When the gas-phase ligand exchange WO2Cl2 + AlH3 → WH(O)2Cl + AlH2Cl is calculated with transition-state theory with Eckart tunneling on ωB97M-V//ωB97X-D3(BJ) (remark: not checked against measurements; in ωB97M-V at 300 °C it's limited by collisions, so only an upper bound; overstated, as the saddle lies below the reactants), the log₁₀ reaction probability per collision (100 °C, high-pressure limit) is 0.0, the log₁₀ reaction probability per collision (200 °C, high-pressure limit) is 0.0, the log₁₀ reaction probability per collision (300 °C, high-pressure limit) is 0.0 and the log₁₀ reaction probability per collision (400 °C, high-pressure limit) is 0.0.